r2SCAN meta-GGA gives MnCu4In (P63mc) a ρ_calc of 8.55 g cm⁻³, an energy relative to the most stable decomposition products of -11 meV/atom, an atomization energy per atom of 3.60 eV atom⁻¹ and an electronic DOS g(E_F) of 0.27 per eV per atom.
r²SCAN+U gives Na3FeO3 (Cc) a ρ_calc of 3.00 g cm⁻³ and an energy relative to the most stable decomposition products of 7 meV/atom.